First-principles data

Crystal & Space group & System & measured & Theory & Remark & Result \\
\hline
Ta3W & - & thin (110)-oriented layer, ≈9 Å thick, W → Mo substitution at the outermost W sites & - & PBEsol & - & work function 4.73 eV \\
PtTa4 & I4/m & - & - & PET-OMAD-S (machine-learned potential) & - & volume 17.1 Å³ per atom \\
NNbO2Sr & I4cm & - & - & MACE-MPA-0+D3(BJ) (machine-learned potential) & - & shear modulus (Hill average) 83.01 GPa; Young's modulus (Hill average) 210.5 GPa; elastic constant C11 266.7 GPa; elastic constant C12 106.7 GPa; elastic constant C13 97.95 GPa; elastic constant C33 227.9 GPa \\
Pd3RhSc4 & P4/mmm & - & - & r2SCAN+rVV10 & - & density of states within about 0.4 eV of the Fermi level 0.609 states/eV per atom \\
CoIrPdY4 & P2/m & - & - & PET-OMat-S (machine-learned potential) & - & energy of formation -0.57 eV per atom \\
PtV7(100) slab & I4/mmm & thickness t = 10.5 Å & - & HSE06 & - & work function 4.82 eV \\
FrCsAu6Se4 & C2/m & - & - & SCAN & doubtful: it includes the strain energy of another functional's geometry & energy of mixing from FrAu3Se2 and CsAu3Se2 in the P-3m1 structure 0.185 meV/atom \\
MnPRb & P4/nmm & - & - & r²SCAN & - & energy of formation -0.46 eV per atom \\
GaHSiSr(11-20) slab & P3m1 & thickness t = 4.2 Å & - & HSE12 & doubtful: it includes the strain energy of another functional's geometry & surface energy 0.85 J/m² \\
AlGaIn4N6 & R3 & neutral Cu at an interstitial site, 24 atoms/cell & - & HSE06 & - & calculated widest gap near the Fermi level 1.083 eV; calculated gap between filled and empty levels 0.000 eV \\
MnCo5 & P4/mmm & - & - & LDA & doubtful & density of states within about 0.2 eV of the Fermi level 1.494 states/eV per atom; spin polarisation near the Fermi level -22.07 %; largest spin moment on one atom 1.513 μB \\
orthorhombic BaSi2 & Pnma & - & band gap 1.3 eV (orthorhombic BaSi2 type, 300 K, indirect) & AM05 & - & calculated widest gap near the Fermi level 0.807 eV; calculated gap between filled and empty levels 0.807 eV \\
Re4Si2Y(001) slab & P42/mnm & thickness t = 10.3 Å & - & SG4 & - & density of states within about 0.2 eV of the Fermi level 0.531 states/eV per atom \\
AlGa7S3Se5 & P3m1 & neutral missing S atom (site 2 of 3), 48-atom cell, chemical potentials of the pure elements & - & r2SCAN+D3(BJ) & - & defect formation energy 3.71 eV \\
Au4BaIn6 & P-6m2 & Pb on the In site (11-fold site), 1 in every 18 substituted & - & LDA & doubtful & density of states within about 0.4 eV of the Fermi level 0.394 states/eV per atom \\
Al2CuO4 spinel & - & neutral antisite Cu on the Al sublattice, 28 atoms/cell & - & N12 & doubtful: the average over energy may be far from the value at the Fermi level itself, and can even change the other way & density of states within about 0.4 eV of the Fermi level 0.566 states/eV per atom \\
TaRuCu2 & I4/mmm & (100) surface, 5.4 Å film & - & r2SCAN+SOC & - & calculated band gap 0.00 eV \\
ilmenite NiO3Ti & - & Cl on the O site, 1 in every 24 substituted & - & r2SCAN+rVV10 & not the ground state & substitution energy 3.73 eV \\
I4LiY & P2/m & nanosheet, 1 layer thick & - & rev-vdW-DF2 & - & ionization potential 6.47 eV \\
Co5Mo(10-10) slab & P-62m & thickness t = 15.1 Å & - & HSEsol & - & calculated band gap 0.00 eV \\
Ag5MgSr(100) slab & I-4m2 & thickness t = 7.2 Å & - & HSE06 & - & calculated band gap 0.00 eV \\
Sb2TiZr & P21 & - & - & PET-OMat-S (machine-learned potential) & - & energy of formation -0.58 eV per atom \\
Hf2NbTi2C5 & R-3m & neutral Ti vacancy, 40-atom cell & - & r²SCAN & - & mean outward shift of the defect site's first shell of neighbours 0.077 Å; largest shift of a host atom 0.084 Å \\
La3Rh8Sr & R3m & neutral missing La atom (next to 1 La, 12 Rh and 3 Sr), 36 atoms/cell & - & HSE06 & - & density of states within about 0.4 eV of the Fermi level 0.535 states/eV per atom \\
CrF6Hg & R-3 & Cd on the Hg site, 1 in every 4 substituted & - & r²SCAN & doubtful: the run may have ended in a false, metastable or unconverged electronic or spin state & largest spin moment on one atom 1.833 μB \\
Rh2MoO6 & P42/mnm & (001) surface, 4.5 Å film & - & LDA & - & density of states within about 0.2 eV of the Fermi level 0.889 states/eV per atom \\
MnGa12 & Im-3 & Cu substituting for Mn, 1 in 4 & - & r²SCAN & - & lattice constant a 7.622 Å; mean distance from the doped site to its 12 nearest neighbours 2.765 Å; change in volume per atom 0.120 % \\
Mo2NbSSe5 & - & nanosheet & - & r²SCAN & - & lattice constant a 3.367 Å; lattice constant b 17.47 Å; height between the outermost atoms 3.377 Å \\
Al6InSb7 & R3m & - & - & LDA & doubtful: it includes the strain energy of another functional's geometry & energy of formation -0.13 eV per atom \\
Rh2Ru(001) slab & I4/mmm & thickness t = 22.7 Å & - & MS-PBEl & doubtful: it includes the strain energy of another functional's geometry & surface energy 2.55 J/m² \\
CuGaN2Ti4 & P-6m2 & neutral Cu interstitial, 32-atom cell, chemical potentials of the pure elements & - & HSE06 & doubtful: it includes the strain energy of another functional's geometry & defect formation energy 0.27 eV \\
O3ScY & R3 & La on the Sc site (site 2 of 2), 1 in every 8 substituted & - & r2SCAN+rVV10 & - & substitution energy 0.09 eV \\